HSE06-D3(BJ)//r2SCAN+rVV10 with a ωB97M-V cluster correction predicts that the etch step (*Si)2SiBr2 + Br2(g) → (*Si)SiBr3 + *SiBr (Br2 breaking the Si-Si back bond; once the site has reacted with 1 Br2) on Si(100)-(2×1) slab fully Br-capped at the dimers, one Br per dimer atom (surface area of 1.18 nm² per cell) (remark: not checked against measurements; includes the strain of a crowded layer; one ligand starts as a bridge to another atom) has an adsorption energy before reaction (negative if bound) of -0.32 eV.
r2SCAN+rVV10 gives the reaction O-Sn(NMe2)2(OH)* + H2O → O-Sn(NMe2)(OH)2* + HNMe2 (co-reactant's ligand exchange; following O-H* + Sn(NMe2)4 → O-Sn(NMe2)3* + HNMe2 and then O-Sn(NMe2)3* + H2O → O-Sn(NMe2)2(OH)* + HNMe2; the grafted Sn is bonded to one O of the surface) on low-cristobalite SiO₂(101) carrying 4.9 single (Q³) SiOH groups per 100 Å² (in-plane supercell area of 1.63 nm²) (remark: not checked against measurements) an adsorption energy before reaction (negative if bound) of -0.83 eV, a reaction energy (from the separated reactants to the separated products) of -0.19 eV, a reaction energy (from the separated reactants to the adsorbed products, before desorption) of -1.47 eV and a desorption energy of the gaseous product of 1.28 eV.
RPBE//r2SCAN+rVV10 gives the ligand transfer F* + BBr3 → Br* + BFBr2, which hands Br to a top Hf atom (originally bonded to 5 F and 1 O) on non-crystalline HfO₂ with 6.7 F atoms per square nanometre (surface area of 1.19 nm² per cell) (remark: not checked against measurements; one patch of a glass that a learned potential made; the surface is metastable, as it has a lower form) an adsorption energy before reaction (negative if bound) of 0.34 eV, a reaction energy (from the separated reactants to the separated products) of -0.29 eV, a reaction energy (from the separated reactants to the adsorbed products, before desorption) of 0.25 eV and a desorption energy of the gaseous product of -0.54 eV.
RPBE//r2SCAN+rVV10 predicts that the etch step (*Ge)(*GeH)2GeF + HF(g) → (*GeH)2GeF2 + *GeH (HF breaking the Ge-Ge back bond) on Ge(110) with a single hydrogen atom chemisorbed on each first-layer germanium atom (simulation cell of 1.36 nm²) (remark: not checked against measurements) has an adsorption energy before reaction (negative if bound) of -0.18 eV and a reaction energy (from the separated reactants to the product) of 0.15 eV.
HSE06-D3(BJ)//r2SCAN+rVV10 gives the etch step (*N)2Si(OH)2 + H3PO4(g) → (*N)Si(OH)2(OPO(OH)2)···*NH (H3PO4 adding across the Si-N back bond; once the site has reacted with 1 H2O; the site also has a dative bond to *NH2) on β-Si₃N₄(0001) passivated by 6.0 NH₂ and 6.0 NH per nm² (surface area of 1.50 nm² per cell) (remark: not checked against measurements; a proton is already shared or passed in the adsorbed state) an adsorption energy before reaction (negative if bound) of -1.55 eV.
RPBE//r2SCAN+rVV10 predicts that the ligand transfer F* + SiHCl(CH3)2 → Cl* + SiHF(CH3)2, which hands Cl to a top Hf atom (originally bonded to 6 F) on amorphous HfOF2 (1.39 nm² cell) (remark: not checked against measurements; one site of one small amorphous model) has an adsorption energy before reaction (negative if bound) of 0.41 eV, a reaction energy (from the separated reactants to the separated products) of -0.03 eV, a reaction energy (from the separated reactants to the adsorbed products, before desorption) of 0.19 eV and a desorption energy of the gaseous product of -0.22 eV.